Simulation summary

When BaMoO4 (scheelite, I41/a) is measured, the optical gap is 4.5 eV (powder, ball-milled 5 h at 500 rpm, crystallite size 24 nm, UV-Vis absorption). Within DFT-HSE06, BaMoO4 [C2/c] is found to have a calculated widest gap near the Fermi level of 5.553 eV and a calculated gap between filled and empty levels of 5.553 eV.
Within GW (G0W0 from r2SCAN), the Ca2H3Br (10-10) surface [P-3m1, No. 164] (t_film = 10.0 Å) (remark: doubtful) is found to have a calculated band gap of 3.98 eV.
HfFe5 [F-43m, No. 216] was studied in DFT-HSE06, where its magnetic moment equals 2.05 μB per atom.
Within vdW-DF3-opt2, IrPt [P4/nmm, No. 129] is found to have a density of states within about 0.2 eV of the Fermi level of 1.120 states/eV per atom and a mean Fermi velocity of 4.465 10⁵ m/s.
the WMo2Cr (110) surface [F-43m, No. 216] (t_film = 4.3 Å) was studied in DFT-r2SCAN (remark: doubtful), where its work function equals 4.61 eV.
the PtGe2 (110) surface [Pnnm, No. 58] (t_film = 8.5 Å) was studied in DFT-r2SCAN, where its density of states within about 0.4 eV of the Fermi level equals 0.336 states/eV per atom.
Within DFT-HSE06, the SrNi3Ge2 (10-10) surface [P63/mmc, No. 194] (t_film = 10.4 Å) is found to have a work function of 4.19 eV.
Within DFT-HSE06, the PdNi2Ge2 (010) surface [Pm, No. 6] (t_film = 12.9 Å) is found to have a calculated band gap of 0.00 eV.
the Ba4N2HBr (11-20) surface [R-3m, No. 166] (t_film = 4.0 Å) was studied in TM, where its calculated smallest direct gap equals 0.873 eV.
Within DFT-HSE06, YbMgGe [Pnma] is found to have a density of states within about 0.4 eV of the Fermi level of 0.101 states/eV per atom.
A neutral Ca monovacancy (VCa) in SrCa2Au [P4/mmm, No. 123] (supercell size: 32 atoms, reference: pure elements) was studied in AM05, where its formation energy equals 1.89 eV.
A neutral Bi monovacancy (VBi) (12-fold site) in YAuBi2 [C2/m, No. 12] (32 atoms per supercell) was studied in DFT-HSE06, where its density of states within about 0.4 eV of the Fermi level equals 0.318 states/eV per atom.
Within DFT-PBEsol, YRe4Si2 [P42/mnm, No. 136] is found to have a calculated band gap of 0.00 eV.
Within DFT-PBEsol, YbRu2Ge2 [I4/mmm] (remark: doubtful) is found to have a density of states within about 0.4 eV of the Fermi level of 3.159 states/eV per atom.
Within r2SCAN+D3(BJ), WSSe [Pnnm, No. 58] is found to have a formation energy of -0.80 eV per atom.
Within HSE03, the ThCr2Si2-type RbCo2Se2 (100) surface (t_film = 7.6 Å) (remark: doubtful) is found to have a work function of 3.73 eV.